First-principles data

Calculations on orthorhombic Si$_3$GeSn$_2$ (Imm2) with PBE yield a mean atomic volume of 26 Å³ per atom. Calculations on cubic GaAl$_3$As$_4$ (P$\bar{4}$3m) with PBEsol yield a volumetric mass density of 4.067 g/cm³, a mean nearest-neighbor separation of 2.461 angstrom, a lattice parameter a of 5.686 angstrom and a mean Al–neighbor distance (4 nearest neighbors) of 2.460 angstrom. Calculations on tetragonal Ga$_2$IrLi (I4/mmm) (under +1.5% of biaxial strain in the (001) plane) with PBEsol yield a lattice parameter a of 4.330 angstrom and a length of lattice vector c of 5.894 angstrom. With rSCAN, we obtain for cubic AlAs(110) surface (8.1 Å film) an E$_{vac}$ − E$_{CBM}$ of 4.2 eV. When AlAs (F-43m) is measured, the electron affinity is 3.5 eV (approximate value). Calculations on monoclinic SiGe$_2$N$_4$ (P2$_1$/m) with LDA yield a calculated band gap E$_g$ of 2.9 eV. With optB88-vdW, we obtain for a Ta-for-Mo substitution in ReO3-type MoO$_3$ (Pm$\bar{3}$m) (1 in 8) (remark: doubtful) an electronic DOS in a window of about ±0.4 eV centered on the Fermi energy of 0.233 states/eV per atom. With PBEsol, we obtain for a neutral Cd-site vacancy in rhombohedral ZnCdO$_2$ (R3m) (28-atom cell, from the pure elements) an E$_{form}$ of 4.6 eV. With MEAM (force field), we obtain for CoCu3 (Pm-3m) a transverse wave speed c$_T$ in a polycrystalline solid of 2.705 km/s and a Θ$_D$ (elastic) of 396.0 K. With WC, we obtain for a neutral F-site vacancy in alpha-AlF$_3$ (R$\bar{3}$c) (32-atom cell, F-rich) (remark: doubtful: it includes the strain energy of another functional's geometry) an E$_{form}$ of 6.9 eV. Calculations on L21 InCu$_2$Lu(110) surface (9.1 Å film) with PET-OMat-S (machine-learned potential) yield a γ$_{surf}$ of 1.2 J m⁻². Calculations on the (0001) surface of Rh2O3 (R-3c) (6.9 Å film) with optB88-vdW (remark: doubtful: it includes the strain energy of another functional's geometry) yield a γ$_{surf}$ of 1.6 J m⁻². With PBE, we obtain for tetragonal AlGa$_2$N$_3$ (I$\bar{4}$m2) a lattice parameter a of 3.185 angstrom and a length of lattice vector c of 13.47 angstrom.